Simulation summary

formula; space group; case; theory; remark; result; lab value
ordered TiS0.4Se1.2Te0.4; No. 156; -1% biaxial strain in the (0001) plane; r2SCAN+rVV10; -; out-of-plane strain ε_⊥ for the (0001) orientation 0.600 %; -
LiIrAs2O6; No. 146; -; r2SCAN+rVV10; -; E_f -1.3 eV atom⁻¹; -
Lu3C; No. 71; -; r2SCAN; -; "near-Fermi-level density of states (DOS, window half-width ≈ 0.2 eV) 1.043 states/eV per atom; Fermi-surface average of v_F 2.159 10⁵ m/s; arithmetic mean of the Voigt and Reuss shear moduli 45.90 GPa; modulus of elasticity (Hill average) 112.1 GPa; Poisson's ratio (Hill) 0.221; isotropic aggregate V_P 3.619 km/s"; -
Heusler MnCo2Si; -; +4.5% biaxial strain in the (110) plane; PBEsol; -; calculated electronic band gap 0.0 eV; unstrained MnCo2Si (full-Heusler, Fm-3m): band gap = 0 eV (metallic, no gap)
ZrSc2Al9; No. 164; -; PET-OMAD-S (machine-learned potential); -; bulk elastic modulus 88 GPa; -
Hf2AlSiGe; No. 44; -; PBEsol; -; θ_D from the mean sound velocity 372.9 K; -
Nb4B2SnSe; No. 187; -; HSE06; -; "near-Fermi-level density of states (DOS, window half-width ≈ 0.2 eV) 0.310 states/eV per atom; arithmetic mean of the Voigt and Reuss shear moduli 107.8 GPa; modulus of elasticity (Hill average) 267.9 GPa; second-order elastic constant C11 287.9 GPa; second-order elastic constant C12 98.86 GPa; second-order elastic constant C13 125.2 GPa"; -
rock-salt ScN; Fm-3m; -1.5% biaxial strain in the (110) plane; LAK; -; "strain energy E_s 8.796 meV atom⁻¹; average in-plane normal stress (+ tensile, − compressive) -8.216 GPa"; -
BaOs2O6; P-31m; -; HSE12; without LO-TO splitting; maximum zone-center phonon frequency (no LO-TO splitting) 705 cm⁻¹; -
LaAuSn; No. 186; +2% biaxial strain in the (0001) plane; r2SCAN; -; atomic volume 27 A^3/atom; -
RhTeS2; No. 12; -; HISS; -; lowest q = 0 optical phonon frequency ν_opt (minus sign if imaginary) -40.65 cm⁻¹; -
InAl3P3Bi; No. 156; -; PBEsol; -; lowest q = 0 optical phonon frequency ν_opt (minus sign if imaginary) 34.98 cm⁻¹; -